First-principles data

amorphous InGaZnO4 of low density (4.75 g/cm³), Zn atom (bonded to 4 O; 3.90 Å from the defect) at interstitial H (charge -1; as a hydroxyl; nearest metals Ga at 2.5 Å, Zn at 2.7 Å, In at 2.8 Å, In at 3.1 Å and In at 3.1 Å) / r²SCAN (remark: such values missed their lab check; a learned potential made the glass; metals trap two of the electrons, and in HSE06 such forms are almost never as stable as charge +1; includes a lasting rearrangement of the glass) / quadrupole coupling C_Q of ⁶⁷Zn: 41.0 MHz / field-gradient asymmetry η: 0.24